Computed values

According to LAK ΔSCF on r2SCAN geometries, a Zn atom (neighbours O at 1.94, 1.94, 1.99 and 2.15 Å; nearest metal Ga at 2.98 Å) in amorphous In-Ga-Zn oxide (In:Ga:Zn = 1:3:2) (defect-free, quenched sample 8) (remark: not checked against measurements; a learned potential made the glass) has a core-level Zn 2p binding-energy shift (relative to its element's mean in the defect-free film) of 0.08 eV.

At the PBEsol ΔSCF on HSE06 geometries level, a Zn atom (bonded to 4 O at 1.96 to 2.13 Å; 4.1 Å from the defect's centre; 1.3 Å into the amorphous Al2O3 from the interface) at C on O's site with added H (charge +7; 2.8 Å into the amorphous InGaZn4O7 from the interface) in a stack of a-Al2O3/a-InGaZn4O7 stack (remark: atoms' shifts narrowly missed their lab check; one small model of the interface; includes a wider rearrangement of the stack; an unsure alignment; atoms move off their sites; includes this model's interface dipole) shows a core-level Zn 2p binding-energy shift (relative to the mean line inside the amorphous InGaZn4O7 without the defect) of 1.83 eV, an initial-state part of the Zn 2p shift (relative to the mean line inside the amorphous InGaZn4O7 without the defect) of 1.38 eV and a final-state (screening) part of the Zn 2p shift (relative to the mean line inside the amorphous InGaZn4O7 without the defect) of 0.45 eV.

According to LAK ΔSCF on r2SCAN geometries, a Zn atom (neighbours O at 1.92, 1.95, 2.05 and 2.12 Å; nearest metal Zn at 2.80 Å; 2.23 Å from the defect) at interstitial H (charge +1; as a hydroxyl; nearest metals Zn at 2.2 Å, In at 2.5 Å, Zn at 2.5 Å, In at 2.5 Å and In at 2.6 Å) in amorphous 5:1:6 indium-gallium-zinc oxide (remark: not checked against measurements; a learned potential made the glass; without the cell's charged background, about 0.2 eV higher per unit of positive charge) has a core-level Zn 2p binding-energy shift (relative to its element's mean in the defect-free film) of 0.45 eV.

According to LAK ΔSCF on r2SCAN geometries, a Zn atom (neighbours O at 1.90, 1.95, 2.01, 2.24 and 2.33 Å; nearest metal Ga at 2.83 Å) in amorphous 1:4:1 indium-gallium-zinc oxide (defect-free quenched configuration #8) (remark: not checked against measurements; a learned potential made the glass) has a core-level Zn 2p binding-energy shift (relative to its element's mean in the defect-free film) of -0.46 eV.

At the r2SCAN ΔSCF level, a Zn atom (neighbours O at 1.93, 1.99, 2.01 and 2.05 Å; nearest metal Zn at 3.16 Å; 2.34 Å from the defect) at interstitial H (charge +1; as a hydroxyl; nearest metals Zn at 2.3 Å, Ga at 2.6 Å, Ga at 2.6 Å, Zn at 2.6 Å and Zn at 2.7 Å) in amorphous Ga-Zn-O with Ga:Zn = 1:1 (remark: not checked against measurements; a learned potential made the glass; without the cell's charged background, about 0.2 eV higher per unit of positive charge) shows a core-level Zn 2p binding-energy shift (relative to its element's mean in the defect-free film) of 0.69 eV.